PdAuIn2 (P4/mmm), at 15 GPa / PBEsol / V/N: 17 Å³ per atom
rhombohedral Pd3PtSr2 (R-3m, No. 166) / MACE-MPA-0 (machine-learned potential) / V/N: 21 Å³ per atom
cubic CdCu4Sc (F-43m, No. 216), +2.4% biaxial strain in (110), no Poisson relaxation / HSE06 / calculated energy gap: 0.0 eV
TaWSe3S (Pm), -1.5% biaxial strain in the (001) plane / r2SCAN+D3(BJ) / V/N: 20 Å³ per atom
cubic Cd6O8Ti (Fm-3m, No. 225) / r2SCAN+D3(BJ) / lowest zone-center optical phonon frequency (negative if imaginary): 59.77 cm-1 / extraordinary minus ordinary refractive index: 0.000
In2MnMgF6 (Fm-3m) / PBEsol / formation energy per atom: -2.3 eV per atom
double perovskite Ba2ScTaO6 (Fm-3m) / G0W0+BSE / binding energy of the first direct exciton: 0.479 eV / BSE refractive index at 589 nm: 2.196
trigonal CsF6KTi (P312, No. 149) / WC (remark: doubtful: it includes the strain energy of another functional's geometry) / formation energy per atom: -3.3 eV per atom
tetragonal FeMnRu4Zr2 (I4/mmm, No. 139) / r2SCAN / formation energy per atom: -0.3 eV per atom
monoclinic Au2Pt (C2/m, No. 12), -2.4% uniaxial strain parallel to [100] / HSE06 (remark: doubtful) / strain-induced change in total energy: 1.011 meV/atom
tetragonal AuHfNbTa (I4/mmm, No. 139) / PET-OMat-S (machine-learned potential) / speed of sound (shear waves, polycrystal): 1.864 km s⁻¹ / Debye characteristic temperature from elastic data: 234.5 K
hexagonal RbScTe2 (P63/mmc, No. 194), +1.6% biaxial strain in (0001), no Poisson relaxation / r2SCAN / mean nearest-neighbour (NN) spacing: 3.161 Å / d_min(Sc–first shell): 2.994 Å / maximum distance from Sc to its first-shell neighbors: 2.994 Å
BaWF6 (Fm-3m), +2% uniaxial strain along [001], other dimensions held / r2SCAN / mean nearest-neighbour (NN) spacing: 2.045 Å / d_min(Ba–first shell): 2.586 Å / maximum distance from Ba to its first-shell neighbors: 2.678 Å
TaGe (Fm-3m) / RPA@r2SCAN / formation energy per atom: 0.1 eV per atom
tetragonal Cd2GeP4Sn (I-4, No. 82) / HSE06 / calculated energy gap: 1.4 eV
monoclinic Al3CN2Ti6 (C2/m, No. 12) / optB88-vdW / density of states within about 0.4 eV of the Fermi energy: 0.493 states/eV per atom